Calculated properties

formula & case & functional & remark & quadrupole coupling C_Q of ¹¹⁵In [MHz] \\
\hline
amorphous In-Ga oxide (In:Ga = 1:2) & In atom (bonded to 5 O; 3.88 Å from the defect) at an O vacancy (charge +2; the missing O was bonded to 1 In and 2 Ga; nearest metals Ga at 1.8 Å, Ga at 2.2 Å, In at 2.7 Å, Ga at 3.5 Å and Ga at 3.5 Å) & HSE06 on r2SCAN geometries & such values missed their lab check, which had only other elements; a learned potential made the glass; includes a lasting rearrangement of the glass & -226 \\